compound & space group & functional & density [g/cm³] & mean distance to the nearest neighbour [Å] & lattice constant a [Å] & lattice constant b [Å] & lattice constant c [Å] & mean distance from the Se site to its first shell of neighbours [Å] \\
\hline
PbNb₆Se₁₆ & Amm2 & r²SCAN & 5.531 & 2.507 & 4.948 & 13.40 & 18.37 & 2.587 \\